DFT results

high-pressure Ama2 LiBH4; r2SCAN; magnitude of the B quadrupole coupling constant 0.198 MHz; highest nuclear quadrupole resonance frequency of boron 0.112 MHz